Relaxed structures from a DFT study of the aqueous cleavage of the Si-Si bond of SiH-Si at a corner of a ten-atom cage cut from silicon and capped with H, as on a (111) face (a cluster model of silicon) by HF with H3O⁺; 3 further explicit waters, its parts already together

They can include metastable forms and fragments. Learned potentials proposed many of the starting structures.

The reactants' complex (1 F, 26 H, 4 O and 10 Si atoms, charge +1, singlet), relaxed in B3LYP-D4 in a continuum of water:
41
pbc="F F F"
Si -1.846 2.426 2.235
Si 0.021 1.769 0.971
Si -0.397 2.242 -1.29
Si -2.269 1.035 -2.03
Si -4.133 1.686 -0.759
Si -3.743 1.243 1.514
Si -3.385 -1.061 1.79
Si -1.517 -1.729 0.537
Si 0.371 -0.534 1.249
Si -1.875 -1.26 -1.734
F 4.357 -1.627 1.609
O 2.484 -1.855 -2.029
O 3.417 0.639 -1.547
O 3.317 -3.194 0.168
O 4.165 0.78 0.768
H -2.076 3.889 2.081
H -1.601 2.15 3.678
H 1.236 2.51 1.421
H 0.791 1.88 -2.116
H -0.632 3.702 -1.466
H -2.513 1.324 -3.473
H -5.34 0.942 -1.216
H -4.389 3.14 -0.957
H -4.929 1.666 2.315
H -3.161 -1.371 3.23
H -4.591 -1.813 1.344
H -1.282 -3.192 0.714
H 0.654 -0.827 2.682
H 1.551 -0.952 0.453
H -3.029 -2.046 -2.252
H -0.667 -1.663 -2.513
H 2.537 -3.584 0.597
H 2.978 -2.728 -0.645
H 1.516 -1.861 -2.129
H 3.526 1.273 1.314
H 3.051 -0.267 -1.739
H 2.694 1.262 -1.735
H 2.828 -2.23 -2.856
H 3.872 -2.334 0.965
H 3.786 0.728 -0.283
H 4.219 -0.157 1.135

The products' complex (1 F, 26 H, 4 O and 10 Si atoms, charge +1, singlet), relaxed in B3LYP-D4 in a continuum of water:
41
pbc="F F F"
Si -0.333 -1.316 -2.239
Si -0.723 0.821 -1.355
Si -3.032 1.229 -1.247
Si -4.103 -0.367 0.103
Si -3.676 -2.509 -0.757
Si -1.37 -2.933 -0.892
Si -0.421 -2.969 1.262
Si 0.67 -0.972 1.894
Si 0.188 1.065 0.802
Si -3.38 -0.228 2.331
F 2.272 -1.254 1.544
O 3.64 -0.652 -0.852
O 4.092 2.229 1.981
O 4.235 1.82 -0.562
O 2.6 3.39 -1.796
H 1.131 -1.58 -2.313
H -0.881 -1.386 -3.621
H -0.092 1.847 -2.238
H -3.615 1.165 -2.616
H -3.267 2.596 -0.706
H -5.573 -0.114 0.087
H -4.27 -2.608 -2.119
H -4.316 -3.542 0.104
H -1.172 -4.283 -1.497
H 0.627 -4.026 1.318
H -1.461 -3.295 2.275
H 0.638 -0.797 3.37
H -0.744 1.856 1.65
H 1.476 1.804 0.723
H -4.099 -1.206 3.186
H -3.564 1.138 2.883
H 2.979 3.744 -2.618
H 4.167 2.017 0.438
H 3.169 -0.945 -0.049
H 3.021 -0.817 -1.582
H 3.181 2.434 2.25
H 4.622 2.982 2.286
H 3.574 2.418 -1.059
H -1.93 -0.551 2.402
H 3.971 0.836 -0.705
H 1.771 2.959 -2.066
